Computed values

| crystal | symmetry | system | method | remark | surface energy [J/m²] |
|---|---|---|---|---|---|
| FeSi-type OsSi | No. 198 | (111)-oriented surface | r²SCAN | may be polar | 2.5 |